Simulation summary

Cu2CdSnSeS3 (space group Cm)
functional: r2SCANh
theoretical direct band gap: 0.90 eV
D_calc: 5.04 g/cm3
energy above the lowest-energy combination of other phases: 3 meV per atom

Ti2GeO6 (space group Ibam, no. 72)
functional: HSE06 with spin-orbit coupling
offset of the lowest direct bandgap above the fundamental bandgap (HSE06 hybrid functional with spin–orbit interaction): 0.00 eV
HSE06 band gap reduction due to spin-orbit coupling: 0.00 eV